Calculated properties

1. O-covered Mo(110) (0.50 ML, threefold sites, 2×1), surface Mo atom (bonded to 2 O and 10 Mo; 1.1 Å below the surface's top heavy atom; one of 8 alike): r2SCAN ΔSCF on r2SCAN+rVV10 geometries core-level Mo 3d5/2 binding energy (from the Fermi level, calibrated to one measured line) 228.29 eV, core-level Mo 3d5/2 binding-energy shift (relative to the substrate's own line) 0.39 eV, initial-state part of the Mo 3d5/2 shift (relative to the substrate's own line) 0.44 eV, final-state (screening) part of the Mo 3d5/2 shift (relative to the substrate's own line) -0.05 eV